With r²SCAN+rVV10 with HSE06 band edges, we obtain for NbGe2(10-11) on a rhombohedral Al2O3(01-12) substrate, coincidence cell 4 (remark: this method failed a lab check: a barrier's change between two metals on one substrate) a Schottky barrier to the conduction band of 3.85 eV and a Schottky barrier to the valence band of 4.35 eV. Calculations on TaAs(103) on a CaS(100) substrate, coincidence cell 2 with r²SCAN+rVV10 with HSE06 band edges (remark: this method failed a lab check: a barrier's change between two metals on one substrate) yield a Schottky barrier to the conduction band of 1.60 eV and a Schottky barrier to the valence band of 1.80 eV. Calculations on InAlAs2(110) contacted by Zn with r²SCAN with HSE06 band edges (remark: this method failed a lab check: a barrier's change between two contacts on one III–V crystal; this method failed a lab check: a barrier's change between two nitrides or other such compounds on Si or Ge) yield a Schottky barrier to the conduction band of 0.639 eV and a Schottky barrier to the valence band of 0.721 eV. Calculations on P63/mmc PtSb(10-10) on C2/c Ta2O5(110) with r²SCAN+rVV10 with HSE06 band edges (remark: this method failed a lab check: a barrier's change between two metals on one substrate) yield a Schottky barrier to the conduction band of 1.76 eV and a Schottky barrier to the valence band of 2.93 eV. Calculations on InP(001) contacted by CoGa with r²SCAN with HSE06 band edges (remark: this method failed a lab check: a barrier's change between two contacts on one III–V crystal; this method failed a lab check: a barrier's change between two nitrides or other such compounds on Si or Ge) yield a Schottky barrier to the conduction band of 0.392 eV and a Schottky barrier to the valence band of 0.944 eV. Calculations on WSi2(101) on an As2Se3(010) substrate with r²SCAN+rVV10 with HSE06 band edges (remark: this method failed a lab check: a barrier's change between two metals on one substrate) yield a Schottky barrier to the conduction band of 1.01 eV and a Schottky barrier to the valence band of 0.956 eV. With r²SCAN with hybrid band edges, we obtain for a-P0.9Al0.1O2.4 deposited on GaN (remark: a learned potential made the glass; this method failed a lab check: barrier for electrons) a ΔEc (P0.9Al0.1O2.4 relative to GaN) of 5.17 eV. With r²SCAN+rVV10 with HSE06 band edges, we obtain for Co2MnGe(111) on a Sc2O2S(0001) substrate (remark: this method failed a lab check: a barrier's change between two metals on one substrate) a Schottky barrier to the conduction band of 0.907 eV and a Schottky barrier to the valence band of 2.34 eV. Calculations on Ru(0001) on MoO3(100) (molybdite structure) with r²SCAN+rVV10 with HSE06 band edges yield a Schottky barrier to the conduction band of 0.404 eV. Calculations on NbIr(101) on a Mg2GeO4(111) substrate with r²SCAN+rVV10 with HSE06 band edges (remark: this method failed a lab check: a barrier's change between two metals on one substrate) yield a Schottky barrier to the conduction band of 0.277 eV and a Schottky barrier to the valence band of 4.97 eV. Calculations on P4/mmm FePd(001) on R-3m Ba3P2O8(01-15) with r²SCAN+rVV10 with HSE06 band edges (remark: this method failed a lab check: a barrier's change between two metals on one substrate) yield a Schottky barrier to the conduction band of 2.19 eV and a Schottky barrier to the valence band of 4.86 eV. Calculations on Fm-3m Pd(111) on P-421m BaSe3(100) with r²SCAN+rVV10 with HSE06 band edges (remark: this method failed a lab check: a barrier's change between two metals on one substrate) yield a Schottky barrier to the conduction band of 1.21 eV and a Schottky barrier to the valence band of 0.645 eV.